crystal; space group; theory; remark; E_mix (ref. FeGaAl and FeZnAl, both I4mm) [meV atom⁻¹]
orthorhombic Fe2ZnGaAl2; Amm2; HSE06; doubtful: it includes the strain energy of another functional's geometry; 106.6